Calculated properties

According to r²SCAN, Cu2Fe2O5S2Sr3 (I4/mmm) has a maximum atomic magnetic moment μ_max of 3.58 μB, a saturation magnetic polarisation J_s of 0.00 T and a min(E_non-FM) − E_FM of -374 meV per magnetic atom. According to r2SCAN+U, Li4Mo3O8 (C2) has a maximum atomic magnetic moment μ_max of 1.06 μB and a saturation magnetic polarisation J_s of 0.00 T. At the r²SCAN level, Mn5GeB2 (I4/mcm) shows a maximum atomic magnetic moment μ_max of 2.65 μB, a saturation magnetic polarisation J_s of 1.44 T, a magnitude of the spin polarization at the Fermi level of 25 % and a min(E_non-FM) − E_FM of 39 meV per magnetic atom. According to r²SCAN, Co3Mn5 (Im-3m) has a maximum atomic magnetic moment μ_max of 3.30 μB, a saturation magnetic polarisation J_s of 1.67 T, a magnitude of the spin polarization at the Fermi level of 43 % and a min(E_non-FM) − E_FM of -183 meV per magnetic atom. At the r2SCAN+U level, F6MoSr (C2/m) (remark: the magnetic order is undecided) shows a maximum atomic magnetic moment μ_max of 1.11 μB, a saturation magnetic polarisation J_s of 0.00 T and a min(E_non-FM) − E_FM of 0.0 meV per magnetic atom. According to r²SCAN, CoFe8 (I4/mmm) has a maximum atomic magnetic moment μ_max of 2.86 μB, a saturation magnetic polarisation J_s of 2.57 T, a magnitude of the spin polarization at the Fermi level of 65 % and a min(E_non-FM) − E_FM of 214 meV per magnetic atom. According to r2SCAN+U+rVV10, Cu3F2O6Se2 (C2/m) has a maximum atomic magnetic moment μ_max of 0.74 μB, a saturation magnetic polarisation J_s of 0.00 T and a min(E_non-FM) − E_FM of -40 meV per magnetic atom. At the HSE level, FeGd3O6 (Cmc21) (remark: the magnetic order is undecided) shows a maximum atomic magnetic moment μ_max of 6.88 μB, a saturation magnetic polarisation J_s of 0.75 T and a min(E_non-FM) − E_FM of -10 meV per magnetic atom.